{"formula": "BAs", "sg": "P63/mmc", "case": "sheet, 2 layers", "xc": "rev-vdW-DF2", "electron affinity [eV]": 4.87}
{"formula": "ordered Ga0.5Al1.5O3", "sg": "No. 148", "xc": "LDA", "remark": "doubtful: it includes the strain energy of another functional's geometry", "formation energy [eV per atom]": -3.08}
{"formula": "cadmium zinc oxide CdZn2O3", "sg": "No. 156", "case": "N dopant on an O site (next to 4 Zn), 16.7% N doping", "xc": "PBEsol", "remark": "doubtful", "net spin moment of the cell [μB]": 0.237, "largest spin moment on one atom [μB]": 0.101}
{"formula": "ordered InSb0.125P0.125As0.75", "sg": "No. 8", "xc": "PBEsol", "remark": "doubtful: it includes the strain energy of another functional's geometry", "formation energy [eV per atom]": -0.18}
{"formula": "ordered W0.25Mo0.75Se2", "sg": "No. 25", "case": "neutral Mo antisite on the Se site (site 1 of 4), 24-atom supercell", "xc": "r2SCAN", "remark": "doubtful", "net spin moment of the cell [μB]": 2}
{"formula": "MoGeC2", "sg": "P3m1", "case": "(11-20) surface, 4.8 Å film", "xc": "PBEsol", "work function [eV]": 4.68}
{"formula": "ordered Ta0.5Nb0.5N", "sg": "No. 187", "case": "(11-20)-oriented surface, 8.9 Å slab", "xc": "PBEsol", "work function [eV]": 4.06}
{"formula": "lanthanum yttrium scandium oxide LaYSc2O6", "sg": "No. 8", "case": "(0 1 0)-oriented surface, 3.5 Å slab", "xc": "PBEsol", "mean distance to the nearest neighbour [Å]": 2.014, "distance between the film's outermost nuclei [Å]": 2.839, "shortest distance between two atoms [Å]": 1.933}
{"formula": "Co-Al compound Co7Al9", "sg": "No. 221", "case": "neutral Al antisite on the Co site (site 2 of 3), in the cobalt-rich limit, using a cell of 32 atoms", "xc": "SevenNet-l3i5 (machine-learned potential)", "formation energy [eV]": 2.47}
{"formula": "In2AlAsSb2", "sg": "No. 156", "case": "with +2% equibiaxial strain parallel to (0001) in the ordered crystal's frame", "xc": "r2SCAN", "computed gap between filled and empty levels [eV]": 0.093}
{"formula": "Pt4Se5Te3", "sg": "P3m1", "case": "neutral Te-on-Pt antisite (site 1 of 4), 36-atom cell", "xc": "PBE+D3(BJ)", "mean outward shift of the defect site's first shell of neighbours [Å]": 0.238, "largest shift of a host atom [Å]": 0.314}
{"formula": "Na3MnCAsO7", "sg": "No. 11", "xc": "PBEsol", "remark": "doubtful", "hole mass (harmonic mean over directions) [m_e]": 1.913}
{"formula": "B2 FeRh", "sg": "Pm-3m", "case": "(110) surface, 12.8 Å film", "xc": "PBEsol", "work function [eV]": 4.88}
{"formula": "HgMgZn4S4Se2", "sg": "No. 8", "xc": "PET-OMAD-S (machine-learned potential)", "formation energy [eV per atom]": -0.75}
{"formula": "Ta-In compound TaIn", "sg": "No. 221", "xc": "PW91", "volume [Å³ per atom]": 19.6}
{"formula": "titanium nitride TiN", "case": "(0 0 1)-oriented surface, 6.3 Å slab", "xc": "PBE", "work function [eV]": 2.72, "measured": "TiN (Fm-3m): work function 3.75 eV"}
{"formula": "CuPt-ordered Ga2PAs", "sg": "R3m", "case": "(11-20) surface, 4.0 Å film", "xc": "PBE+D3(BJ)+SOC", "ionization potential [eV]": 5.43}
{"formula": "cadmium chloride CdCl2", "sg": "No. 166", "case": "2D form, 1-layer-thick film", "xc": "r2SCAN+D3(BJ)", "cleavage energy [J/m²]": 0.19}
{"formula": "Au", "sg": "Fm-3m", "case": "(111) surface, 4.7 Å film", "xc": "EAM (force field)", "surface energy [J/m²]": 0.75, "measured": "Au (fcc, Fm-3m): mean surface energy 1.4 J/m² (solid surface tension)"}
{"formula": "Sc3InAlGaN6", "sg": "Cm", "xc": "PBEsol", "mean distance from Al to its 6 nearest neighbours [Å]": 2.124, "mean distance from Ga to its 6 nearest neighbours [Å]": 2.164}
{"formula": "platinum mercury telluride Pt2HgTe3", "sg": "No. 164", "xc": "PBEsol", "lattice constant a [Å]": 7.913, "lattice constant c [Å]": 5.357, "density [g/cm³]": 11.13, "mean distance to the nearest neighbour [Å]": 2.672, "mean distance from Pt to its 6 nearest neighbours [Å]": 2.703}
{"formula": "yttrium lutetium chloride YLuCl6", "sg": "No. 174", "case": "neutral O at an interstitial site, 24-atom supercell", "xc": "r2SCAN", "largest shift of a host atom [Å]": 0.967}
{"formula": "GeSiAs2O", "sg": "No. 9", "case": "(0 1 0)-oriented surface, 6.3 Å slab", "xc": "PBEsol", "electron affinity [eV]": 4.25}
{"formula": "C54 TiSi2", "sg": "Fddd", "case": "(010) surface, 10.3 Å film", "xc": "PBE", "work function [eV]": 4.61, "measured": "TiSi2 (Fddd): work function 3.95 eV"}
{"formula": "BiSbSTe2", "sg": "No. 160", "xc": "r2SCAN+D3(BJ)", "remark": "doubtful: it includes the strain energy of another functional's geometry", "formation energy [eV per atom]": -0.24}
{"formula": "ordered LiAl0.25Ga0.75O2", "sg": "No. 1", "xc": "PBEsol", "hole mass (harmonic mean over directions) [m_e]": 1.227, "energy of mixing from LiGaO2 and LiAlO2 in the Pna21 structure [meV/atom]": 1.856}
{"formula": "barium magnesium nitride BaMg2N2", "case": "(110) thin film, around 11 Å in thickness, indices relative to the ordered structure's axes", "xc": "PBE+D3(BJ)", "remark": "doubtful", "work function [eV]": 2.37}
{"formula": "rhombohedral Sb", "case": "substitutional Te, site fraction 1/32", "xc": "r2SCAN", "density of states within about 0.4 eV of the Fermi level [states/eV per atom]": 0.223}
{"formula": "In3AsSb2", "sg": "No. 164", "xc": "MACE-MPA-0 (machine-learned potential)", "formation energy [eV per atom]": -0.01}
{"formula": "SnGe2SeTe2", "sg": "No. 8", "case": "neutral Te vacancy defect (site 2 of 2), 24-atom simulation cell, with respect to the elemental phases", "xc": "TPSS", "remark": "doubtful: it includes the strain energy of another functional's geometry", "formation energy [eV]": 2.18}
{"formula": "Co-Ag-Al compound CoAgAl4", "sg": "No. 166", "case": "Zn dopant on a Co site, site fraction 1/4", "xc": "r2SCAN", "density of states within about 0.4 eV of the Fermi level [states/eV per atom]": 0.435}
{"formula": "In2GaAs2Sb", "sg": "No. 156", "case": "(11-20)-oriented surface, 4.3 Å slab", "xc": "PBEsol", "mean distance to the nearest neighbour [Å]": 2.540, "distance between the film's outermost nuclei [Å]": 3.216, "shortest distance between two atoms [Å]": 2.407}